At the r2SCAN+rVV10 level, ZrCl4 adsorbed on a full inhibitor layer of (dimethylamino)trimethylsilane (bound by SiMe3(NMe2) + H* → SiC3H9* + C2H7N; 2.5 per nm²) on amorphous HfO2 with 6.7 OH per nm² (1.19 nm² cell) (remark: not checked against measurements; one patch of a glass that a learned potential made) shows an energy of molecular adsorption, with negative values meaning bound of -1.22 eV. At the transition-state theory on optB88-vdW//r2SCAN+rVV10 level, the reaction Y(MeCp)3 → C18H20Y* + H* (by C-H scission, on the surface's metal atoms; Y(MeCp)3 = tris(methylcyclopentadienyl)yttrium) at a full inhibitor layer of butanethiol (bound by BuSH → C4H9S* + ½ H2; 5.6 per nm²) on bare TiN(100) (1.78 nm² cell, gas at 10 Pa) (remark: not checked against measurements; from a constrained structure, not a true saddle; its electronic state is in doubt; the final products' energy is unknown; the inhibitors move aside, over an unknown barrier; the reference layer relaxed to a lower form; with estimated vibrations) shows a lg(r<sub>net</sub> / s⁻¹) per site, competing pathways excluded, T = 150 °C of -55.9, a lg(r<sub>net</sub> / s⁻¹) per site, competing pathways excluded, T = 250 °C of -45.5 and a lg(r<sub>net</sub> / s⁻¹) per site, competing pathways excluded, T = 350 °C of -38.3. At the transition-state theory on HSE06-D3(BJ)//r2SCAN+rVV10 level, TiI4 adsorbed on a full inhibitor layer of (dimethylamino)trimethylsilane (bound by SiMe3(NMe2) + H* → SiC3H9* + C2H7N; 0.7 per nm²) on methylated amorphous SiO<sub>2</sub> with 2.8 Si-CH<sub>3</sub>/nm² and 1.4 OH/nm² (model of SiOCH) (1.45 nm² cell, gas at 10 Pa) (remark: not checked against measurements; one patch of a glass that a learned potential made; the slab may have a lower form; with estimated vibrations) shows a common logarithm of the fraction of sites occupied by the intact molecule at equilibrium at 400 °C, disregarding reactions of -7.3. According to optB88-vdW//r2SCAN+rVV10, the reaction Hf(NMe2)4 → C8H23HfN4* + H* (by C-H scission; Hf(NMe2)4 = tetrakis(dimethylamido)hafnium) at a full inhibitor layer of aniline (bound by aniline → C6H6N* + ½ H2; 3.3 per nm²) on bare Ru(10-10) (0.92 nm² cell) (remark: not checked against measurements; an unconfirmed saddle; its electronic state is in doubt; r2SCAN+rVV10's magnetism here may be an artefact; the inhibitors move aside, over an unknown barrier) has an E<sub>TS</sub> − E(separated reactants) of 0.72 eV and a shift of the transition-state energy by the inhibitor, inhibited less uninhibited surface, each at its best site of 4.53 eV. According to transition-state theory on optB88-vdW//r2SCAN+rVV10, the reaction C2H5S* + H2O → EtSH + OH* at a full inhibitor layer of ethanethiol (bound by EtSH → C2H5S* + ½ H2; 6.1 per nm²) on clean W(110) (1.48 nm² cell, gas at 10 Pa) (remark: r2SCAN+rVV10 missed its lab check on layers' densities and losses; the loss may only thin the layer) has a lg(r<sub>net</sub> / s⁻¹) per site, competing pathways excluded, T = 150 °C of -10.7, a lg(r<sub>net</sub> / s⁻¹) per site, competing pathways excluded, T = 250 °C of -7.6, a lg(r<sub>net</sub> / s⁻¹) per site, competing pathways excluded, T = 350 °C of -5.6 and a lg(r<sub>net</sub> / s⁻¹) per site, competing pathways excluded, T = 450 °C of -4.1.